Simulation summary

HSEsol run on Ga₁₅ZnCu₁₅YbTe₃₂ in P1 finished: D_calc = 6.00 g cm⁻³, formation energy with respect to competing phases = 25 meV/atom
r2SCAN meta-GGA run on BiHf17Sn6O48 in C2 finished: net magnetic moment μ = 0.0 μ_B/atom
r²SCAN+rVV10 run on Ba₄Sb₂Te in I4̄2d, (112) surface finished: surface energy = 0.6 J m⁻²
r2SCAN meta-GGA run on WKO₃ in Pm3̄m, neutral O vacancy (V(O)), O-rich finished: energy of formation = 6.6 eV
r2SCAN meta-GGA run on Zr₃N₄ in R3̄m, (101̄1) surface finished: surface energy = 1.2 J m⁻²
r²SCAN+rVV10 run on GaBeZnCuS₄ in P222₁, (021) surface (remark: may be polar) finished: surface energy = 0.8 J m⁻²
r²SCAN+U run on Mo₂Mg₄O₉ in C2/c finished: Gibbs free energy of OH adsorption = 0.60 eV, overpotential for water oxidation to O₂ = 1.51 V, ΔG_O* − ΔG_OH* = 0.37 eV, abs(ΔG_O* − ΔG_OH* − 1.6 eV) = 1.23 eV
r²SCAN+U run on VO in Cmcm finished: D_calc = 5.55 g cm⁻³, formation energy with respect to competing phases = 14 meV/atom; vs experiment: VO (rock-salt, Fm-3m): density = 5.758 g/cm³ (287 K)